Simulation summary

the gas-phase ligand exchange SiH2Cl2 + AlH3 → SiH3Cl + AlH2Cl / PW6B95-D3(BJ)//ωB97X-D3(BJ) (remark: not checked against measurements) / enthalpy of reaction at 298 K: -69.7 kJ mol⁻¹
the gas-phase reaction Ir(thd)(chd) + NH3 → Ir(NH2)(chd) + Hthd, chd: 1,3-cyclohexadiene, thd: 2,2,6,6-tetramethyl-3,5-heptanedionato / ωB97M(2)//PBE0-D3(BJ) (remark: not checked against measurements) / reaction enthalpy at 298 K: 113.6 kJ mol⁻¹